Formula  System  Method  Remark  Result
Si3N4 on the polar planes of GaN  N vacancy (charge +1; 4.0 Å into the amorphous Si3N4 from the interface at the N face (000-1) of GaN; nearest its centre are Si at 1.3 Å, N at 2.1 Å and Si at 2.1 Å) in a stack  PBEsol on HSE06 geometries  atoms' shifts narrowly missed their lab check; one small model of the interface  initial-state N 1s binding-energy shift caused by the defect (one atom 2.7 Å from the defect's centre) 0.63 eV; initial-state N 1s binding-energy shift caused by the defect (one atom 2.8 Å from the defect's centre) 0.59 eV; initial-state N 1s binding-energy shift caused by the defect (mean over 2 atoms 3.0 Å from the defect's centre, the lower in value of 2 sorts there) 0.39 eV; initial-state N 1s binding-energy shift caused by the defect (one atom 3.0 Å from the defect's centre, the higher in value of 2 sorts there) 0.48 eV; initial-state Si 2p binding-energy shift caused by the defect (one atom 3.0 Å from the defect's centre) 0.80 eV; initial-state Si 2p binding-energy shift caused by the defect (one atom 3.1 Å from the defect's centre) 0.40 eV
SiO2 on Si3N4  N vacancy (charge -3; 6.2 Å into the amorphous Si3N4 from the interface; nearest its centre are Si at 1.4 Å, Si at 1.7 Å and Si at 1.8 Å) in a stack  PBEsol on HSE06 geometries  atoms' shifts narrowly missed their lab check; one small model of the interface; not converged with the cell's size  initial-state N 1s binding-energy shift caused by the defect (one atom 3.3 Å from the defect's centre) -0.89 eV; initial-state Si 2p binding-energy shift caused by the defect (one atom 3.4 Å from the defect's centre) -1.91 eV; initial-state N 1s binding-energy shift caused by the defect (one atom 3.4 Å from the defect's centre) -1.50 eV; initial-state Si 2p binding-energy shift caused by the defect (one atom 3.5 Å from the defect's centre) -0.97 eV
Al2O3 on Al0.25Ga0.75N(0001)  N dangling bond (backed by three Al) (charge -1; 1.3 Å into the Al0.25Ga0.75N from the interface at the N face (000-1) of Al0.25Ga0.75N; nearest its centre are N at 0.0 Å, Al at 1.8 Å and Al at 1.8 Å) in a stack  PBEsol on HSE06 geometries  atoms' shifts narrowly missed their lab check; one small model of the interface; the glass has partly ordered  initial-state N 1s binding-energy shift caused by the defect (one atom 0.0 Å from the defect's centre) -2.11 eV; initial-state Al 2p binding-energy shift caused by the defect (mean over 2 atoms 1.8 Å from the defect's centre, the lower in value of 2 sorts there) -0.86 eV; initial-state Al 2p binding-energy shift caused by the defect (one atom 1.8 Å from the defect's centre, the higher in value of 2 sorts there) -0.79 eV; initial-state Al 2p binding-energy shift caused by the defect (one atom 2.7 Å from the defect's centre) -0.35 eV; initial-state N 1s binding-energy shift caused by the defect (mean over 3 atoms 2.9 Å from the defect's centre) -0.57 eV; initial-state N 1s binding-energy shift caused by the defect (one atom 3.1 Å from the defect's centre) -0.38 eV